DFT results

Q: What does PBE give for the Ba-La-Rh compound Ba2La2Rh7 (P-3m1)?
A: The density is 8.52 g/cm³, the energy above competing phases is 56 meV/atom, the cohesive energy is 5.12 eV/atom and the states at Fermi level is 0.94 per eV per atom.

Q: What does r²SCAN give for ScGeSbO6 (P312)?
A: The density is 5.58 g/cm³, the energy above competing phases is 23 meV/atom and the cohesive energy is 5.34 eV/atom.

Q: What does r²SCAN+rVV10 give for Ga4AlAs5 (gallium aluminum arsenide) (Cmc21)?
A: The density is 5.01 g/cm³, the energy above competing phases is 7 meV/atom and the cohesive energy is 3.58 eV/atom.

Task: estimate the PBE result for CsTa3Se6 (cesium tantalum selenide) (P31m).
Answer: density 6.09 g/cm³, energy above competing phases 101 meV/atom, cohesive energy 4.97 eV/atom and states at Fermi level 0.63 per eV per atom